Calculations on a neutral rhodium vacancy in VRh3 (P63/mmc, No. 194) (24-atom host supercell, V-rich regime) with r2SCAN meta-GGA yield a defect formation energy of 2.0 eV.